hexagonal BeNbSi in P63/mmc by r2SCAN => magnetic moment 0.0 μB per atom
orthorhombic BaLa2O4 in Pnma by PBE0 => calculated least direct gap 5.40 eV, calculated band gap with spin-orbit coupling 5.27 eV, density 6.36 g/cm³, energy above competing phases 1 meV/atom
orthorhombic HfO4Sn in Pmmm, temperature: 300, grain: 20 by r2SCAN => lattice thermal conductivity in its best direction at 300 K by the Boltzmann equation in r2SCAN 37.03 W/(m K), mean lattice thermal conductivity with one isotope of each element at 300 K by the Boltzmann equation in r2SCAN 27.39 W/(m K), share of the heat-carrying phonons' scattering that is by four-phonon collisions at 300 K by the Boltzmann equation in r2SCAN 4.6 %, free path beyond which half of the heat is carried at 300 K by the Boltzmann equation in r2SCAN 52.7 nm, lattice thermal conductivity along a at 300 K by the Boltzmann equation in r2SCAN 22.94 W/(m K), lattice thermal conductivity along b at 300 K by the Boltzmann equation in r2SCAN 20.48 W/(m K)
Co5Pt4 in I4/mmm by r2SCAN => volume 13 Å³ per atom
hexagonal INa3Te2 in P63/mmc by r2SCAN+rVV10 with the gap of HSE06, with independent particles => film's extinction coefficient k at 193 nm 1.51, film's refractive index n at 193 nm 2.32
tetragonal O4Sn3 in P42/mbc by HSE06 => calculated least direct gap 2.44 eV
Cs4Cu6O5 in P63/m by r2SCAN+U => volume 22 Å³ per atom
calcite-type BInO3 by HSE06 => calculated least direct gap 5.28 eV